DFT results

[r2SCAN+rVV10] tetragonal (P4mm) PbZr0.5Ti0.5O3(001) sandwiched between short-circuited Cr(001) electrodes, 16 cation planes thick, ending in (Zr,Ti)O2 below and PbO above, ordered alloy, bcc Cr strained to fit the film, abrupt single-domain model (remark: not checked against measurements; sensitive to spin; carriers spilled into the film in r2SCAN+rVV10, so barriers and fields reflect a pinned band edge, not the interface; electrons in the film probably pin an interface's barrier; such voltages were far off in lab checks, mostly with the wrong sign): Vbi at D = 0 (top electron barrier minus bottom) = 0.03 V
[HSE06 hybrid DFT] Ge, antimony-vacancy complex, at the measured lattice, charge -2, spin 1/2, about Cs symmetry, nucleus: Ge with 4 Ge at 2.45 to 2.46 Å, 4.3 Å from the atom with the most spin, mean of 2 alike (remark: probably depends on the cell's size; the isotropic part lacks core polarization): isotropic hyperfine coupling A_iso of the ⁷³Ge nucleus = -3.96 MHz, b(⁷³Ge) (hyperfine tensor with A∥ = a + 2b) = -1.07 MHz
[optB88-vdW//rev-vdW-DF2] cyclo[CH2CHCHCHCHCH] adsorbed on Ru(0001) precovered with 5.9 Cl per nm², 1.02 nm² cell (remark: the same calculation in rev-vdW-DF2 missed its lab check on clean surfaces): formation energy relative to CH4(g) and H2(g) = 5.41 eV, adsorption energy penalty vs. the clean surface (positive = weaker binding) = 1.36 eV
[r2SCAN+rVV10] a free-standing (010) film of 6 cation layers cut from antipolar orthorhombic (Pbca) HfO2, indexed on a 10.0 × 5.2 × 5.0 Å cell, with 2 HF taken up on each face per 50 Å² cell (remark: not checked against measurements): average Bader charge per cation in cation layer 1 from each surface, both sides averaged = 2.66 e, average Bader charge per cation in cation layer 2 from each surface, both sides averaged = 2.66 e, average Bader charge per cation in cation layer 3 from each surface, both sides averaged = 2.66 e
[DFT-LDA] ZrSSe/SnS2 van der Waals bilayer in AbC BcA stacking, upper ZrSSe layer with Se facing SnS2, S facing vacuum and Zr in between, stacking written from the bottom layer up, anion sites capitalized, lattice mismatch fully accommodated by strain (remark: not checked against measurements): E_VBM − E_vac (top side) = -5.830 eV, conduction band edge Ec relative to the vacuum level on the upper side = -5.497 eV
[r2SCAN+rVV10 on rescaled PBEsol geometries] cubic Cu in Fm-3m, No. 225, step kink (step edge ∥ [1-10]) on the (110) surface, using the kinked (10 11 -2) surface without reconstruction, kink separation 10.1 Å, terraces of width 9.4 Å (remark: this method missed its lab check; not converged with the slab's thickness or the k-mesh): kink energy = 171 meV, estimated mean separation of thermally excited kinks (25 °C, independent-kink approximation) = 97 nm, estimated mean separation of thermally excited kinks (200 °C, independent-kink approximation) = 8.5 nm, estimated mean separation of thermally excited kinks (400 °C, independent-kink approximation) = 2.6 nm
[rev-vdW-DF2] elementary step Mo(PF3)6* → Mo(PF3)5* + PF3* over Mo/Si-terminated MoSi2(110) (tetragonal phase) (remark: this method puts whole depositions too far uphill): energy of reaction with all species adsorbed separately = -1.54 eV
[r2SCAN on r2SCAN+rVV10 geometries] α-cristobalite SiO2(101) with 2.4 OSiMe3 and 2.4 OH per nm², surface O atom (bonded to H and Si, and to Ti of the adsorbate; 3.3 Å below the adsorbate-free surface's top heavy atom) beside intact adsorbed TiBr4, coverage 0.61 per nm² (remark: one of several forms of this termination): Bader effective charge of oxygen in the ground state = -1.48 e, Bader charge on O in the core-hole state, including the charge of the hole = -1.09 e
[DD-PBE0 on HSE06 geometries] tetragonal GeO2, substitutional aluminum impurity at the germanium site paired with a substitutional silicon impurity at the germanium site, charge 0, spin 1/2, about Cs symmetry, nucleus: O with 3 Ge at 1.89 to 1.90 Å, 2.7 Å from the atom with the most spin, mean of 2 alike: isotropic ¹⁷O hyperfine constant A_iso = -2.08 MHz, ¹⁷O anisotropic hfi parameter (A∥ − a)/2 = -3.89 MHz, ¹⁷O nuclear quadrupole coupling e²Qq/h = 7.74 MHz, site spin magnetisation (Voronoi-cell integration) = 0.018 electrons
[HSE06 hybrid DFT] tausonite (TiSrO3), substitutional barium impurity at the titanium site, μi = μi(pure element) for every species (remark: a hybrid suits this metal reservoir poorly; not checked against measurements): defect formation energy with EF halfway between the VBM and CBM = 9.07 eV, preferred defect charge q with the electron chemical potential at mid-gap = -2 e, charge-state 0 formation energy (EF at the VB maximum) = 9.42 eV, charge-state -2 formation energy (EF at the VB maximum) = 12.40 eV
[PBEsol on HSE06 geometries] cubic Y2O3 in Ia-3, No. 206, substitutional germanium impurity at the yttrium site, charge 0, spin 1/2, on the Y site with 6 O at a mean 2.28 Å, about C3 symmetry, nucleus: Y with 6 O at 2.27 to 2.32 Å, 5.45 Å from the atom with the most spin, mean of 3 alike (remark: this charge is never the stable one): site spin magnetisation (Voronoi-cell integration) = 0.001 electrons
[r2SCAN meta-GGA] Bi atom occupying an Ru site in amorphous Ru50Ti50, averaged over sites (remark: not checked against measurements; a learned potential made the glass): substitutional defect formation energy (bulk Bi and bulk Ru reservoirs) = 1.46 eV
[RPBE//rev-vdW-DF2] reaction SiH2OCH(CH3)2* → CH3CH(CH3)O* + SiH2* on Si/Ti-terminated C54-TiSi2(131) (axes a < b < c) (remark: not checked against measurements): energy of reaction with all species adsorbed separately = -0.49 eV
[r2SCAN meta-GGA] 4H-SiC in P63mc, No. 186, carbon on the silicon site paired with a substitutional chlorine impurity at the carbon site, on the hexagonal site of C and the quasi-cubic site of Si, magnetic moment 1 μB at charge +2 and 0 μB at charge +1, metastable configuration at charge +2 (remark: this method missed its lab check): (+/2+) defect level above the top of the valence band = 1.61 eV, (+/2+) defect level below the bottom of the conduction band = 1.00 eV
[DD-PBE0 on HSE06 geometries] GaAs, substitutional sulfur impurity at the arsenic site paired with a missing gallium atom, charge 0, spin 1, about Cs symmetry, nucleus: As with 3 Ga at 2.44 to 2.46 Å, with the most spin, mean of 2 alike (remark: the ground state is unsure): quadrupole coupling constant e²qQ/h of ⁷⁵As = 51.6 MHz, site spin magnetisation (Voronoi-cell integration) = 0.373 electrons
[r2SCAN+rVV10//rev-vdW-DF2] reaction AlH(CH3)2* → AlH(CH3)* + CH3* on the Al/Ni termination of NiAl(110) precovered by acac at 2.4 per nm², 1.64 nm² cell, acac: acetylacetonate (remark: the same calculation in rev-vdW-DF2 missed its lab check on clean surfaces' barriers): transition-state energy relative to the separately adsorbed products = 0.75 eV, energy of the activated complex relative to the reactant in the gas phase = -1.57 eV
[LAK on r2SCAN geometries] amorphous oxide with a metal composition of In:Ga:Zn = 2:1:3, O atom (bonded to 1 In, 1 Ga and 2 Zn; to 2 In and 2 Zn without the defect; 3.79 Å from the defect) at an O vacancy (charge +2; the missing O was bonded to 1 In and 3 Zn; nearest metals Zn at 1.9 Å, Zn at 2.1 Å, In at 2.5 Å, Zn at 2.6 Å and Zn at 3.1 Å) (remark: such values missed their lab check; a learned potential made the glass): C_Q(¹⁷O) = -2.19 MHz
[HISS] ZnTe, missing zinc atom, total magnetic moment 1 μB for q = -1 and 0 μB for q = -2: mass-weighted atomic displacement between the relaxed -1 and -2 charge states = 4.12 amu^½ Å, maximum displacement of any atom between the q = -1 and q = -2 geometries = 0.21 Å
[ωB97M-V//ωB97X-D3(BJ)] gas-phase dissociation CoCp(CO)(NMe3)⁺ → Co(CO)(NMe3) + Cp⁺ (remark: not checked against measurements): ΔE_diss(0 K) = 5.61 eV
[r2SCAN on HSE06 geometries] diamond cubic Si in Fd-3m, S on Si's site next to interstitial F, charge 0, spin 1/2, about Cs symmetry, nucleus: Si with 4 Si at 2.36 to 2.37 Å, 5.88 Å from the atom with the most spin, mean of 3 alike (remark: probably depends on the cell's size; sensitive to the k-mesh): site spin magnetisation (Voronoi-cell integration) = 0.007 electrons
[PW6B95-D3(BJ)//ωB97X-D3(BJ)] oxidative addition reaction IrCl3 + CH3OH → IrH(CH3O)Cl3 in the gas phase (remark: the same calculation in ωB97M-V missed its lab check on transition metals' reaction enthalpies; strong spin-orbit coupling is left out): H(products) − H(reactants) at 298 K = -25.7 kJ mol⁻¹
[r2SCAN molecular dynamics] hexagonal GaN in P63mc, No. 186, recoil event initiated on the gallium sublattice, wurtzite, coordinated by 4 N, 192-atom supercell at 0 K, recoil direction about 3° from [11-20] and 33° from the direction to a bonded neighbor, impact parameter 0.2 Å with the Ga atom 3.2 Å ahead, single trajectory at a recoil energy of 74 eV: number of surviving Ga vacancies = 0.00, number of surviving N vacancies = 1, number of displaced atoms remaining (interstitial, off-site or antisite) = 2, number of atoms relocated to another lattice site of their own species = 0.00, distance between the initial and final positions of the primary knock-on atom (PKA) = 0.0 Å
[RPBE//rev-vdW-DF2] CH3CH2I on Rh(111) in the presence of preadsorbed Cp (1.9 × 10¹⁴ cm⁻²), surface cell area 1.57 nm² (remark: the same calculation in rev-vdW-DF2 missed its lab check on clean surfaces): E_ads (negative if bound) = 0.13 eV
[r2SCAN meta-GGA] one helium atom introduced into the amorphous Ti35Al15N50 structure, ensemble average over cells, no zero-point contribution (remark: not checked against measurements; leaves out a cell with no converged saddle; for H in metallic glasses such barriers are mostly above the measured ones; a learned potential made the glass): activation energy for permeation per atom, referenced to gaseous He = 2.76 eV